PBEsol gives Si: the Si(001) surface with 6 O added, structure f8ee33 an energy relative to the starting structure of -0.73 eV.